First-principles data

compound & symmetry & functional & result & measured \\
\hline
NaGaS2 & P-3m1 & r2SCAN meta-GGA & density 3.522 g cm⁻³; avg. NN distance r$_{NN}$ 2.571 angstrom; a-axis lattice constant 3.594 angstrom; lattice constant c 6.611 angstrom; average nearest-neighbor distance at the 6-coordinate Ga site 2.479 angstrom & - \\
Nb3PtN & Pmmm & r2SCAN meta-GGA & density 10.91 g cm⁻³; avg. NN distance r$_{NN}$ 2.282 angstrom; a-axis lattice constant 2.965 angstrom; b-axis length 4.252 angstrom; lattice constant c 5.889 angstrom; average nearest-neighbor distance at the 2-coordinate Nb site 2.117 angstrom & - \\
LuNb$_2$O$_8$Y & C2 & HSE06 hybrid DFT & density 6.631 g cm⁻³; avg. NN distance r$_{NN}$ 1.940 angstrom; a-axis lattice constant 7.011 angstrom; b-axis length 10.92 angstrom; lattice constant c 5.055 angstrom; conventional unit cell angle β 131.6 ° & - \\
CuRhTa$_2$ & P4/mmm & DFT (PBEsol) & density 14.62 g cm⁻³; avg. NN distance r$_{NN}$ 2.743 angstrom; a-axis lattice constant 2.813 angstrom; lattice constant c 7.581 angstrom; average nearest-neighbor distance at the 12-coordinate Cu site 2.763 angstrom & - \\
O$_8$PbSiSn$_2$ & Cmmm & r2SCAN meta-GGA & density 7.319 g cm⁻³; avg. NN distance r$_{NN}$ 1.924 angstrom; a-axis lattice constant 6.557 angstrom; b-axis length 6.607 angstrom; lattice constant c 6.292 angstrom; average nearest-neighbor distance at the 6-coordinate Pb site 2.153 angstrom & - \\
ZrCu2Al & P63/mmc & r2SCAN meta-GGA & density 6.671 g cm⁻³; avg. NN distance r$_{NN}$ 2.571 angstrom; a-axis lattice constant 4.198 angstrom; lattice constant c 8.001 angstrom; average nearest-neighbor distance at the 6-coordinate Al site 2.525 angstrom & - \\
MgScPtRh & F-43m & r2SCAN meta-GGA & density 9.504 g cm⁻³; avg. NN distance r$_{NN}$ 2.752 angstrom; a-axis lattice constant 6.355 angstrom; average nearest-neighbor distance at the 8-coordinate Rh site 2.752 angstrom & - \\
Al$_2$O$_7$Si$_2$ & C2/m & HSE06 hybrid DFT & density 3.448 g cm⁻³; avg. NN distance r$_{NN}$ 1.666 angstrom; a-axis lattice constant 5.939 angstrom; b-axis length 8.000 angstrom; lattice constant c 4.626 angstrom; conventional unit cell angle β 103.2 ° & Al2O7Si2 (metakaolinite): density = 2.6 g/cm³ (298 K) \\